Calculated properties

Within r2SCAN, CaPb2Te3 (calcium lead telluride) (No. 139) (remark: doubtful) is found to have a hole mass (harmonic mean over directions) of 0.176 m_e.
Within r2SCAN, VFe4AlSi2 (vanadium iron aluminum silicide) (No. 160) (-2.4% strain along [0001], no Poisson relaxation) is found to have a density of states within about 0.4 eV of the Fermi level of 0.386 states/eV per atom, an energy relative to the unstrained cell of 9.669 meV/atom and a uniaxial stress, positive in tension of -12.45 GPa.